Simulation summary

ordered Sn0.25Ge0.75(001) slab [#63], 6.3 Å slab, dangling bonds saturated with H by vdW-DF3-opt1 => E_vac − E_CBM 3.80 eV
OsCs2O2F4(010) slab [#12], film thickness 6.3 Å by r2SCAN => E_vac − E_CBM 3.35 eV